DFT results

At the HSE03 level, CaCo2Si4O12 (space group C2) (remark: doubtful: differences from other cells or methods may come from unequal k-meshes, smearings or other settings) shows a largest local magnetic moment (spin contribution) of 3.160 μB.